Calculations on an O atom (bonded to 3 In and 1 Zn at 1.96 to 2.22 Å) in amorphous indium gallium zinc oxide with an atomic ratio of In:Ga:Zn = 3:2:1 (pristine structure from quench run 5) with r2SCAN with semicore states (remark: such values missed their lab check; a learned potential made the glass) yield a ¹⁷O quadrupolar coupling constant C_Q of 1.81 MHz.
With rev-vdW-DF2//r2SCAN+rVV10, we obtain for the etch step (*Ge)GeCl3 + Cl2(g) → *GeCl + GeCl4(g) (Cl2 breaking the last Ge-Ge back bond; once the site has reacted with 2 Cl2) on Si0.5Ge0.5(100)-(2×1), with one Cl on each dimer atom (at the Ge that starts bonded to Cl at 2.17, Cl at 2.17, Cl at 2.19 and Ge at 2.57 Å, whose 2.57 Å bond breaks, 1.22 nm² cell) (remark: not checked against measurements; includes the strain of a crowded layer; may include the relief of strain in an etched pit; one random arrangement of the alloy) an overall reaction energy (isolated reactants to isolated products) of -2.75 eV.
Calculations on a single Al adatom at an Mg-substituted A-type step of Al(111), with every second edge atom replaced by Mg with transition-state theory on PBEsol with r2SCAN+rVV10's prefactor (remark: the same calculation in r2SCAN+rVV10 missed its lab check on barriers; the adatom is metastable, as it's lower once it enters or rearranges the surface; the added element's arrangement is assumed; the prefactor is assumed, and may be tenfold off; only a scale, as the barrier is under 3 kT) yield a step-down rate per path via exchange with a step-edge atom at 100 °C of 2.5e+11 s⁻¹, a step-down rate per path via exchange with a step-edge atom at 250 °C of 5.4e+11 s⁻¹ and a step-down rate per path via exchange with a step-edge atom at 400 °C of 8.3e+11 s⁻¹.
With HSE06 ΔSCF on r2SCAN geometries, we obtain for Al on C's site next to S on C's site in C (Fd-3m) (charge +1, atom: Al with 6 C at 1.73 to 2.16 Å and 1 S at 2.06 Å, part of the defect) (remark: such values missed their lab check, which had only other elements; one k-point can split like atoms by about 0.3 eV) an Al 2p XPS chemical shift vs. Al on the C site (q = -1) of 3.36 eV.